Calculations on Zr3Ti2Ag in P4/mmm with DFT (PBEsol) yield an elastic tensor component C33 of 142.8 GPa, an elastic tensor component C44 of 62.36 GPa, a polycrystalline Poisson's ratio ν (Hill average) of 0.325, a longitudinal wave velocity of the polycrystalline aggregate of 4.918 km/s, a polycrystalline shear wave velocity of 2.503 km/s and a Debye temperature ΘD from the average sound velocity of 310.6 K.
Calculations on BaCa4Te2Se3 in Cm with AK13 yield a directionally averaged hole effective mass (harmonic mean) of 0.624 m₀.
With r2SCAN meta-GGA, we obtain for the (001) facet of Zr₆N₂O in Pnnm (9.7 Å thin film) a work function φ of 2.94 eV.
Calculations on a 2D sheet of SnCu₂Cl₆ in R3 (layer count 1) with rVV10 yield a calculated minimum direct band gap of 0.503 eV.
With HSE06 hybrid DFT, we obtain for PtEr in Pnma a calculated E_gap of 0.00 eV.
Calculations on Au_Mn in Heusler GaMnCo₂ in Fm-3m (1 out of 8) with DFT (PBEsol) (remark: doubtful) yield a total spin moment per cell of 32.04 μB.
Calculations on the (110) surface of CoVO4 in Cmcm (13.5 Å film) with r2SCAN meta-GGA (remark: doubtful: the gap is so narrow that the bands may be crossed or inverted) yield a calculated E_gap of 0.02 eV.
Calculations on GeBiTe₃ in P-31m with DFT-LDA (remark: doubtful: the gap is so narrow that the bands may be inverted) yield a directionally averaged hole effective mass (harmonic mean) of 0.201 m₀.